Calculated properties

crystal & space group & case & functional & remark & binding energy to the dislocation (positive = attractive) at a Fermi level 0.51 eV above the VBM [eV] & binding energy to the dislocation (positive = attractive) at a Fermi level 2.61 eV above the VBM [eV] \\
\hline
silicon carbide & P6$_3$mc & Sn substituting for Si at the C-core basal-plane 90° Shockley partial, 4H polytype, Burgers vector 1/3⟨1-100⟩, line along ⟨11-20⟩, glide plane (0001), core structure: glide set, with the single-period reconstruction, one defect per 12.3 Å of line & HSE06 on r2SCAN geometries & the same calculation in r2SCAN missed its lab check in Si; the clean core has a lower form, which was corrected for & 0.89 & 1.49 \\